non-crystalline Ga-Zn oxide of metal composition Ga:Zn = 5:1, O atom (neighbours Ga at 1.86 Å (which has 4 O), Ga at 1.87 Å (5 O), Ga at 1.87 Å (5 O)), pristine, quenched model 1 by LAK ΔSCF on r2SCAN geometries (remark: not checked against measurements; a learned potential made the glass) → ΔE_B(O 1s) with respect to the pristine-film O average 0.61 eV
elementary step Al(CH3)2Cl2* + * → Al(CH3)Cl2* + CH3* on Al-terminated Al3Ti(110) by harmonic transition-state theory on RPBE//rev-vdW-DF2 → log10 of the forward rate constant in s⁻¹ at 200 °C 3.3, log10 of the forward rate constant in s⁻¹ at 300 °C 5.0, log10 of the forward rate constant in s⁻¹ at 400 °C 6.3, log10 of the backward rate constant in site⁻¹ s⁻¹ at 300 °C and unit coverages 3.2
InGaZnO4 in P2/m, S_O, Ga and Zn ordered in rows, charge +3, spin 1/2, on the O site with 3 In and 1 Zn at a mean 2.12 Å, about C1 symmetry, nucleus: In with 6 O at 2.14 to 2.23 Å, 4.22 Å from the atom with the most spin by hybrid DFT (HSE06) (remark: this charge is never the stable one) → e²Qq/h of ¹¹⁵In 181 MHz, electric field gradient asymmetry parameter 0.56, atomic spin population (Voronoi partitioning) 0.007 electrons, PAW-sphere p spin population of the atom 0.004 electrons, N_d↑ − N_d↓ in the atom's PAW sphere 0.005 electrons
gas-phase dissociation Zr(NH2)(NMe2) → Zr(NMe2) + NH2 by PBE0-D3(BJ)//ωB97X-D3(BJ) (remark: not checked against measurements; a ground state's spin is unsure) → bond dissociation energy at 0 K 4.33 eV
Si(100)-(2×1), with one H on each dimer atom, reaction Si-H* + SiHCl3 → Si-SiHCl2* + HCl, 1.18 nm² cell, gas at 10 Pa by transition-state theory on optB88-vdW//r2SCAN+rVV10 (remark: r2SCAN+rVV10 missed its lab check on sticking probabilities; with estimated vibrations) → decadic logarithm of the rate coefficient in s⁻¹ for reaction out of the adsorbed state at 250 °C -4.8
one Ar atom on free-standing graphene with a 21.8° tilt boundary of pentagons and heptagons by HSE06-D3(BJ) on r2SCAN+rVV10 geometries (remark: r2SCAN+rVV10 missed its lab check on the few such cases measured; bonds of the sheet break open; partly strain, at r2SCAN+rVV10's lattice constant) → transition-state energy E_TS for crossing the membrane, relative to the free gas 15.73 eV, activation energy for permeation from the physisorbed state 15.84 eV
reaction TaHCp2* → TaH(Cp)* + (Cp)* on Si-terminated TaSi2(10-12) by harmonic transition-state theory on RPBE//rev-vdW-DF2 (remark: the barrier may be far too high, as the path may not begin at the reactant's lowest pose) → log10 of the forward rate constant in s⁻¹ at 200 °C 0.5, log10 of the forward rate constant in s⁻¹ at 300 °C 2.6, log10 of the forward rate constant in s⁻¹ at 400 °C 4.1, log10 of the backward rate constant in site⁻¹ s⁻¹ at 300 °C and unit coverages -6.8
Hf5Ir3 in P63/mcm, cell and coordinates from the r²SCAN meta-GGA by r2SCAN + Boltzmann transport with a constant mean free path (remark: this method missed its lab check; so anisotropic that a polycrystal's value can lie far from the mean) → normal Hall coefficient at 295 K (low field along a, negative for n-type conduction) -1.50 ×10⁻¹⁰ m³/C, R_H (ordinary, B → 0, B ∥ c, T = 295 K, negative if electron-like) -14.0 ×10⁻¹⁰ m³/C, directional mean of the ordinary Hall coefficient for ω_cτ ≪ 1 at 295 K (R_H < 0 for electrons) -5.68 ×10⁻¹⁰ m³/C
non-crystalline In-Zn oxide of metal composition In:Zn = 1:2, H on metal at an O vacancy holding two H (charge 0) by DFT (r2SCAN) (remark: such values missed their lab check, which had only other elements; a learned potential made the glass) → average absolute value of C_Q(²H) across 4 sites 0.044 MHz, magnitude of the ²H NQCC C_Q, lowest of 4 sites 0.035 MHz, max. absolute ²H QCC (C_Q, 4 sites) 0.055 MHz, 1σ scatter of absolute ²H C_Q values over 4 sites 0.009 MHz
the reaction TiCl4* + SiH3* → TiCl3* + SiH3Cl* on Si-terminated C54-TiSi2(111) by optB88-vdW//rev-vdW-DF2 (remark: the same calculation in rev-vdW-DF2 missed its lab check; further bonds break past the saddle) → barrier height from the separately adsorbed reactants 0.43 eV
V_O defect in amorphous In-Ga-Zn oxide, In/Ga/Zn = 3/2/1, O coordination 2 In + 2 Ga, mean of 3 sites, Fermi level at E_C, versus ½O2 by hybrid DFT (HSE06) (remark: a learned potential made the glass; not checked against measurements; some of its traps are shallow in r2SCAN, and may ionise in a larger cell) → E_f (q = 0) 3.49 eV
an isolated pair of neutral Mg and Mo atoms, lowest electronic state found, spin-unrestricted by scalar-relativistic r2SCAN (remark: spin-contaminated, so the true ground state's may differ) → 2M_S at R = 1.8 Å 4, 2M_S at R = 2 Å 4
isolated slab with 8 metal-atom layers built from bulk ferroelectric Pca21 HfO2 in the (011) orientation, bulk polarization along c, 1×2 supercell, OH⁻ on the positive termination and H⁺ on the negative one, each at a coverage of 3 per 74 Å² cell by r2SCAN on r2SCAN+rVV10 geometries (remark: not checked against measurements; includes the effect of the field from its faces' net charge; it may have no barrier to the lower form; only metastable) → surface excess energy per unit area relative to the parent crystal and gaseous H2O at 0 K, averaged over both sides 1.152 J m-2, total energy referenced to the bulk monoclinic (P21/c) crystal and isolated H2O molecules at T = 0 K 395.5 meV per cation
β-Si3N4(0001) with 6.0 NH2 and 6.0 NH per nm², etch step (*N)2GeF2 + HF(g) + H2O(g) → (*N)GeF3···*NH + H2O(g) (HF adding across the Ge-N back bond, with H2O as the proton's relay; once the site has reacted with 1 HF; Ge in place of the reacting Si atom; the site also has a dative bond to *NH2), 1.50 nm² cell by HSE06-D3(BJ)//r2SCAN+rVV10 (remark: r2SCAN+rVV10 missed its lab check on barriers; a lower adsorbed state, with the proton already passed, may exist) → E_act (adsorbed reactants → TS) 0.88 eV
the aqueous oxidation of the Ge-Ge bond of GeH2(GeH3)-GeH3 (a cluster model of germanium) by H2O2 with HF, 3 further explicit waters, etchant at 1 mol/L, its parts already together, one-step oxidation by PBE0-D3(BJ)/SMD//B3LYP-D4 (remark: this method missed its lab check) → Gibbs free energy of the reactant complex relative to the separated reactants at 25 °C 18.9 kJ mol⁻¹, Gibbs energy of the transition state relative to the separated reactants (2 Ge-O bonds form, Ge-Ge breaks, O-O breaks and H transfer, 25 °C) 146.3 kJ/mol, G(product complex) − G(separated reactants) at 25 °C -323.0 kJ mol⁻¹
fluorinated monoclinic ZrO2(-111), with 18.0 F per nm², ligand transfer F* + Sn(acac)2 → acac* + SnF(acac), which hands acac to a top Zr atom (originally bonded to 5 F and 3 O), 1.33 nm² cell by HSE06-D3(BJ)//r2SCAN+rVV10 (remark: r2SCAN+rVV10 missed its lab check on barriers; a lower path may exist; the saddle covers only part of the step; the starting site has a lower form; the surface is metastable, as it has a lower form) → E(TS) − E(adsorbed state) 0.23 eV, ΔE_TS (relative to the separated reactants) -0.73 eV, energy barrier of the back reaction from the adsorbed products 1.44 eV, effective barrier including desorption, defined as the largest rise from any state to a later state 1.40 eV
vacuum-separated ZrO2 (101) slab containing 6 cation planes and constructed from the tetragonal structure (space group P42/nmc), indexed using lattice constants 3.6 × 3.6 × 5.2 Å, uncoated, 1 V_O and 2 Zr-site La per lateral cell of 45 Å², dopants confined to the outermost cation plane by one-shot HSE06 on r2SCAN+rVV10 orbitals and geometries (remark: the same calculation in r2SCAN+rVV10 missed its lab check; the doped film is only metastable with the dopants in the middle) → segregation energy, E(La at site) − E(La at slab centre) -1.056 eV per La
anti-ThCr2Si2-type La2BiO2, cell and coordinates from the r²SCAN meta-GGA by LAK → average carrier speed at the Fermi level 10.4 ×10⁵ m/s
amorphous phase of Al3O3N, one H2 molecule, at the minimum-energy site of one simulation cell, centre 2.21 Å from the closest atom of the guest-free glass, closest contact H···Al = 2.21 Å by r2SCAN+rVV10 (remark: not checked against measurements; a learned potential made the glass; for the intact gas, which may also react with the glass) → energy of solution from the gas phase (negative if energetically favourable) 0.35 eV, ZPE correction to the solution energy 0.16 eV
a-InGaZnO (In:Ga:Zn = 1:4:1), Zn atom (neighbours O at 1.88, 1.99, 2.10, 2.12 and 2.39 Å; H at 1.77 Å; nearest metal Ga at 2.70 Å; 1.77 Å from the defect) at an O vacancy holding two H (charge +1; as two H on metals; the missing O was bonded to 3 Ga and 1 Zn; nearest metals Ga at 1.8 Å, Ga at 2.0 Å, Ga at 2.4 Å, Zn at 2.5 Å and Ga at 3.5 Å) by LAK on r2SCAN geometries (remark: a learned potential made the glass; the structure isn't a minimum in HSE06; this form is never the stable one in HSE06) → l = 0 component of the spin population in the atom's PAW augmentation sphere -0.008 electrons, atomic p spin population (PAW sphere) 0.018 electrons, atomic d spin population ρ_d within the PAW radius 0.087 electrons
HfZrO4 in Pc, nearest-neighbor F_O–H_i pair, polar orthorhombic phase, Hf and Zr in alternate (001) planes, charge +1, spin 1/2, on the O site with 1 Hf and 2 Zr at a mean 2.11 Å, about C1 symmetry, nucleus: F with 2 Zr at 2.20 to 2.30 Å, 1 Hf at 2.25 Å and 1 O at 2.46 Å, part of the defect, 2.2 Å from the atom with the most spin by r2SCAN on HSE06 geometries (remark: this charge is never the stable one) → atomic spin population (Voronoi partitioning) 0.015 electrons
Os in P63/mmc, H_i diffusion, at the highest-energy transition state for diffusion along [001], H coordinated by 3 Os by DFT (r2SCAN) (remark: rough, from a coarse k-mesh) → relaxation volume ΔV_rel 3.1 Å³
P21/c monoclinic phase of ZrO2 with Ba dopants at 3.12% of cation sites and charge-neutralizing O vacancies at 1.56% of sites, in-plane cell vectors of the polar phase's (001) plane scaled by +2% biaxial strain, own orientation of lowest energy, one special quasi-random Zr31BaO63 cell by r2SCAN+rVV10 (remark: not checked against measurements) → shortest lattice parameter of the pseudocubic cell 5.164 angstrom, length of the middle pseudocubic axis 5.167 angstrom, maximum pseudocubic lattice parameter 5.397 angstrom
amorphous MoO3 with 4.1 OH/nm² (model of the native oxide on Mo), tetrakis(tert-butoxo)hafnium adsorbed, in-plane cell area 1.46 nm² by optB88-vdW//r2SCAN+rVV10 (remark: not checked against measurements; one patch of a glass that a learned potential made) → energy of molecular adsorption, with negative values meaning bound -1.49 eV
vapor-phase elimination of atomic O from RuO2F2 to give RuOF2 by PBE0-D3(BJ)//ωB97X-D3(BJ) (remark: not checked against measurements) → bond dissociation energy at 0 K 3.49 eV
gas-phase dissociative ionization e⁻ + AlH(OiPr) → AlH + OiPr⁺ (rearranged) + 2 e⁻ by CCSD(T)//ωB97X-D3(BJ) (remark: not checked against measurements) → E_th (thermochemical, 0 K) 9.19 eV
gaseous GaFCl2, name: dichlorofluorogallium by binary-encounter-Bethe (BEB) theory on Hartree-Fock orbitals with an ωB97M-V threshold (remark: not checked against measurements) → electron collisional ionisation rate coefficient in a Maxwellian plasma with kT_e = 2 eV 8e-17 m³/s, electron collisional ionisation rate coefficient in a Maxwellian plasma with kT_e = 3 eV 9.8e-16 m³/s, electron collisional ionisation rate coefficient in a Maxwellian plasma with kT_e = 5 eV 8.5e-15 m³/s, electron collisional ionisation rate coefficient in a Maxwellian plasma with kT_e = 10 eV 5.3e-14 m³/s
zinc blende GeSi in F-43m, Cu_Ge, ordered structure, -1 charge state, defect concentration 1×10²⁰ cm⁻³, electron-phonon scattering neglected by HSE06 (partly with r2SCAN force constants) + T-matrix and Boltzmann transport (remark: the same calculation in r2SCAN missed its lab check on dopants that give free carriers; rough, as its electronic state depends on the k-points; the real, disordered material conducts heat much less well; the force constants are rough) → κ_lat at 300 K with boundary scattering (L = 20 nm) 7.31 W/(m·K), κ_lat at 300 K with boundary scattering (L = 100 nm) 13.4 W/(m·K), κ_lat at 300 K with boundary scattering (L = 1000 nm) 19.1 W/(m·K)
reaction Cu(hfac)2* → Cu(hfac)* + hfac* on Al-terminated θ-CuAl2(001) precovered with 0.5 hfac per nm², 1.83 nm² cell, hfac: hexafluoroacetylacetonate by r2SCAN+rVV10//rev-vdW-DF2 (remark: the same calculation in rev-vdW-DF2 missed its lab check on clean surfaces' barriers; the surface itself rearranges; no saddle was found on the path) → apparent activation energy along the proposed path, relative to the reactant in the gas phase -6.36 eV, peak energy shift ΔE_peak vs. the clean surface (proposed path, gas-referenced energies) -0.40 eV
calcium- and hafnium-codoped wurtzite GaN, with 4.17% and 4.17% of cation sites occupied, respectively, fully relaxed Ga44Ca2Hf2N48 supercell, one special quasi-random structure by DFT (r2SCAN) (remark: the same calculation in r2SCAN+rVV10 missed its lab check) → ε_xx^∞ (x ⊥ c) 5.49, ε_∞ parallel to c 5.67
I elimination from cyclo[CH(SiI3)CHCHCHCH]* to give cyclo[CH(SiI2)CHCHCHCH]* + I* on the Si-terminated (011) face of IrSi (b < a < c) by rev-vdW-DF2 (remark: this method missed its lab check) → activation energy from the adsorbed reactant 0.62 eV, transition-state energy referenced to the vapor-phase reactant -1.34 eV
the gas-phase dissociative electron attachment e⁻ + SiMe3(O2CH) → SiMe2(O2CH)⁻ (rearranged) + CH3 by CCSD(T)//ωB97X-D3(BJ) (remark: not checked against measurements) → E_th (thermochemical, 0 K) 2.45 eV